Within r2SCAN meta-GGA, C on Si's site with added H near the interface of nitrided SiO2 on 4H-SiC(11-20) (6.8 Å from interface 1, 4H-SiC side) (remark: one site in one model; not checked against measurements) is found to have a binding energy with respect to free atomic hydrogen for a Fermi level at the 4H-SiC conduction-band edge (positive means favourable) of 2.05 eV.

Within PBEsol on HSE06 geometries, the point defect Ag$_{i}$ in beta-Si$_3$N$_4$ (charge 0, spin 1/2, about C3h symmetry, nucleus: N with 3 Si at 1.73 to 1.74 Å, 5.42 Å from the atom with the most spin, mean of 6 alike) is found to have a ¹⁴N Fermi contact hyperfine constant of 2.29 MHz, a ¹⁴N anisotropic hyperfine constant b (A∥ = a + 2b) of 0.10 MHz, a C$_Q$(¹⁴N) of -2.21 MHz and a Voronoi atomic spin population ρ of 0.004 electrons.